Simulation summary

We ran DFT-PBEsol on the neutral Pd self-interstitial in CdI2-type palladium ditelluride (tellurium-rich, 27 atoms/cell) and found that its energy of formation is 1.26 eV.
We ran r2SCAN+rVV10 on a neutral Te vacancy in Zn3SeTe2 (I-4m2) (30-atom cell, from the pure elements) and found that its energy of formation is 3.30 eV.
When neutral Se on the Mo site (next to 6 Se) in MoSeTe (P-6m2, #187) (24-atom host supercell, chemical potentials taken from the elemental phases) is calculated with PBE+D3(BJ), the energy of formation is 4.33 eV.
When a neutral O-site vacancy (site 2 of 2) in ordered MgGe0.5Si0.5O3 (R3, #146) (40-atom host supercell, chemical potentials taken from the elemental phases) is calculated with DFT (LDA), the energy of formation is 5.68 eV.